Computed values

With G0W0@r2SCAN, we obtain for BiSi2Zr5 [I4/mcm] a lifetime of electrons at 2 eV by G0W0 of 6.6 fs, an inelastic mean free path of electrons at 2 eV by G0W0 of 2.4 nm, an inelastic mean free path of electrons at 5 eV by G0W0 of 0.4 nm, a lifetime of holes at 2 eV by G0W0 of 5.6 fs and an inelastic mean free path of holes at 2 eV by G0W0 of 1.0 nm.

Calculations on PdRuSr4 [C2/c] (start: r²SCAN) with G0W0@r2SCAN yield a lifetime of electrons at 2 eV by G0W0 of 3.9 fs, an inelastic mean free path of electrons at 2 eV by G0W0 of 0.8 nm, a lifetime of holes at 2 eV by G0W0 of 3.4 fs, an inelastic mean free path of holes at 2 eV by G0W0 of 0.4 nm and an inelastic mean free path of electrons at 5 eV by G0W0 of 0.2 nm.

Calculations on ScHf [Pmma] (start: r²SCAN) with G0W0@r2SCAN yield a lifetime of electrons at 2 eV by G0W0 of 4.3 fs, an inelastic mean free path of electrons at 2 eV by G0W0 of 1.0 nm, a lifetime of holes at 2 eV by G0W0 of 1.8 fs, an inelastic mean free path of holes at 2 eV by G0W0 of 0.7 nm and an inelastic mean free path of electrons at 5 eV by G0W0 of 0.3 nm.

With G0W0@r2SCAN, we obtain for In2PdSr [Cmcm] a lifetime of electrons at 2 eV by G0W0 of 9.2 fs, an inelastic mean free path of electrons at 2 eV by G0W0 of 4.3 nm, an inelastic mean free path of electrons at 5 eV by G0W0 of 0.9 nm, a lifetime of holes at 2 eV by G0W0 of 6.9 fs and an inelastic mean free path of holes at 2 eV by G0W0 of 3.0 nm.